## Ge1 Si2 [P2₁/m], (100) face, hydrogen-terminated film, 11.0 Å thick
DFT (r2SCAN) results
CBM depth below vacuum: 3.6 eV